[r2SCAN] MoFeNi6 (space group P4/mmm): CIELAB lightness = 86, CIE a* = 1, CIELAB b* = 2, CIE 1976 a,b chroma = 2
[r2SCAN] Pd2Pt4Ag (space group C2/m): CIELAB lightness = 89, CIE a* = 0.00, CIELAB b* = 4, CIE 1976 a,b chroma = 4
[r2SCAN] Zr2Fe2Ir2GaAl (space group P-4m2, no. 115): CIELAB lightness = 70, CIE a* = 0.00, CIELAB b* = -3, CIE 1976 a,b chroma = 3
[r2SCAN] Pt9ZnSn2 (space group P4/mmm, no. 123): CIELAB lightness = 85, CIE a* = -5, CIELAB b* = 5, CIE 1976 a,b chroma = 7
[r2SCAN] Sc4PtGa3 (space group P4/mmm, no. 123): CIELAB lightness = 80, CIE a* = 0.00, CIELAB b* = 3, CIE 1976 a,b chroma = 3
[r2SCAN] LaPd7As2 (space group I4/mmm, no. 139): CIELAB lightness = 75, CIE a* = -1, CIELAB b* = -1, CIE 1976 a,b chroma = 1
[r2SCAN] Sr2Ca2In2N (space group I4_1/amd, no. 141): CIELAB lightness = 73, CIE a* = 1, CIELAB b* = -2, CIE 1976 a,b chroma = 3
[r2SCAN] Y4Ni3Ga16 (space group P4/mmm, no. 123): CIELAB lightness = 83, CIE a* = -1, CIELAB b* = -1, CIE 1976 a,b chroma = 1
[r2SCAN] Ti2TaCo (space group P4/mmm): CIELAB lightness = 79, CIE a* = 3, CIELAB b* = 1, CIE 1976 a,b chroma = 3
[r2SCAN] La4Sn5Ge2 (space group P2/m, no. 10): CIELAB lightness = 77, CIE a* = 1, CIELAB b* = 1, CIE 1976 a,b chroma = 1
[r2SCAN] Ta8VGa2 (space group C2/m, no. 12): CIELAB lightness = 79, CIE a* = 1, CIELAB b* = 4, CIE 1976 a,b chroma = 4
[r2SCAN] UCoGe (space group P6_3/mmc, no. 194): CIELAB lightness = 79, CIE a* = 0.00, CIELAB b* = 3, CIE 1976 a,b chroma = 3
[r2SCAN] Sr4InSn3 (space group Pmm2, no. 25): CIELAB lightness = 74, CIE a* = -3, CIELAB b* = 1, CIE 1976 a,b chroma = 3
[r2SCAN] Pd2ZnAl4 (space group P4/mmm, no. 123): CIELAB lightness = 78, CIE a* = -3, CIELAB b* = -5, CIE 1976 a,b chroma = 6
[r2SCAN] Ca3Pt7Cu2 (space group R-3m): CIELAB lightness = 82, CIE a* = 0.00, CIELAB b* = 6, CIE 1976 a,b chroma = 6
[r2SCAN] Pd3InSb2 (space group P2_1/m, no. 11): CIELAB lightness = 82, CIE a* = 0.00, CIELAB b* = 4, CIE 1976 a,b chroma = 4
[r2SCAN] Na2CdPb (space group F-43m, no. 216): CIELAB lightness = 86, CIE a* = -8, CIELAB b* = 2, CIE 1976 a,b chroma = 8
[r2SCAN] NiPd5 (space group P4/mmm): CIELAB lightness = 87, CIE a* = 1, CIELAB b* = 4, CIE 1976 a,b chroma = 4
[r2SCAN] CoIr3 (space group Pmm2, no. 25): CIELAB lightness = 86, CIE a* = 0.00, CIELAB b* = 1, CIE 1976 a,b chroma = 1
[r2SCAN+rVV10] CaSnAs (space group P4/nmm, no. 129): CIELAB lightness = 71, CIE a* = 1, CIELAB b* = 6, CIE 1976 a,b chroma = 6
[r2SCAN] LaNbIr2Al (space group I-4m2, no. 119): CIELAB lightness = 74, CIE a* = 0.00, CIELAB b* = 0.00, CIE 1976 a,b chroma = 0.00
[r2SCAN] La3Zn2Si2 (space group C2/m): CIELAB lightness = 77, CIE a* = -1, CIELAB b* = 2, CIE 1976 a,b chroma = 2
[r2SCAN] Ca2PdPt2 (space group C2/c): CIELAB lightness = 76, CIE a* = 1, CIELAB b* = 5, CIE 1976 a,b chroma = 6
[r2SCAN] YScCu4 (space group F-43m): CIELAB lightness = 77, CIE a* = 2, CIELAB b* = 0.00, CIE 1976 a,b chroma = 2
[r2SCAN+rVV10] AgAsSe (space group Pnma, no. 62): CIELAB lightness = 66, CIE a* = -2, CIELAB b* = -2, CIE 1976 a,b chroma = 3
[r2SCAN] InTaSe2 (space group P-6m2, no. 187): CIELAB lightness = 69, CIE a* = -9, CIELAB b* = 3, CIE 1976 a,b chroma = 10
[r2SCAN] Mg3Ag4Al2 (space group C2/m, no. 12): CIELAB lightness = 88, CIE a* = -1, CIELAB b* = -3, CIE 1976 a,b chroma = 3
[r2SCAN+rVV10] La3BiTe2 (space group P-3m1, no. 164): CIELAB lightness = 59, CIE a* = 1, CIELAB b* = -4, CIE 1976 a,b chroma = 4
[r2SCAN] Ta2MnB2 (space group Immm, no. 71): CIELAB lightness = 77, CIE a* = 2, CIELAB b* = 7, CIE 1976 a,b chroma = 7
[r2SCAN] Pd8PtAl2 (space group C2/m, no. 12): CIELAB lightness = 84, CIE a* = 0.00, CIELAB b* = 4, CIE 1976 a,b chroma = 4
[r2SCAN] LaMgSn6 (space group P4/mmm, no. 123): CIELAB lightness = 88, CIE a* = 0.00, CIELAB b* = 2, CIE 1976 a,b chroma = 2
[r2SCAN] LaY2Ru2 (space group P4/mbm, no. 127): CIELAB lightness = 80, CIE a* = 1, CIELAB b* = 0.00, CIE 1976 a,b chroma = 1